{"formula": "Mo(NH₂)Cl₂* decomposition to Mo(NH)Cl₂* + H* over Mo/N-terminated β-Mo₂N(001)", "xc": "rev-vdW-DF2", "remark": "this method puts whole depositions too far uphill", "reaction energy (each species adsorbed separately) [eV]": 0.04}
{"formula": "otherwise bare Si(001)-2×1 surface with rebonded SB-type steps", "case": "reaction Cl* + H* → HCl(g) (recombinative desorption) at two neighbouring rebonded atoms at a step's foot (Si-Cl and Si-H), surface supercell of 4.73 nm²", "xc": "rev-vdW-DF2//r2SCAN+rVV10", "remark": "not checked against measurements; a structure isn't fully relaxed; other bonds change too; the steps were kept buckled, though a level form with spins is lower in some methods", "reaction energy (to the separated products) [eV]": 2.84}
{"formula": "elementary step SiC* -> C* + Si* on the Ru(0001) surface", "xc": "rev-vdW-DF2", "remark": "not checked against measurements", "reaction energy (each species adsorbed separately) [eV]": -0.31}
{"formula": "reaction Ti(N(CH3)2)4* → Ti(CH3NCH2)(N(CH3)2)3* + H* on Al-terminated γ-TiAl(110)", "xc": "RPBE//rev-vdW-DF2", "remark": "this method puts whole depositions too far uphill", "reaction energy (each species adsorbed separately) [eV]": 0.42}
{"formula": "clean Cu(111)", "case": "reaction [C2F3O2]* + Ru(tmm)(CO)3 → [C2F3O2]Ru(tmm)(CO)2* + CO (Ru(tmm)(CO)3 = tricarbonyl(trimethylenemethane)ruthenium) at a full inhibitor layer of CF3COOH (bound by CF3COOH → C2O2F3* + ½ H2; 6.1 per nm²), supercell area of 1.48 nm²", "xc": "rev-vdW-DF2//r2SCAN+rVV10", "remark": "not checked against measurements", "reaction energy (from the separated reactants to the adsorbed products) [eV]": 2.26, "reaction energy (from the separated reactants to the separated products) [eV]": 2.38}
{"formula": "reaction of adsorbed MoOCl₄ with adsorbed H to give adsorbed MoOCl₃ and HCl on the Si-terminated hexagonal MoSi₂(10-11) surface", "xc": "rev-vdW-DF2", "remark": "this method puts whole depositions too far uphill", "reaction energy (each species adsorbed separately) [eV]": 0.67}
{"formula": "the reaction CH3NHC* → CH3NC* + H* on Ni(111)", "xc": "r2SCAN+rVV10//rev-vdW-DF2", "remark": "not checked against measurements", "reaction energy (each species adsorbed separately) [eV]": 0.04}
{"formula": "reaction SiCH2CHCH2* → CH2CHCH2* + Si* on Si-terminated PtSi(011) (axes b < a < c)", "xc": "r2SCAN+rVV10//rev-vdW-DF2", "remark": "not checked against measurements", "reaction energy (each species adsorbed separately) [eV]": 0.07}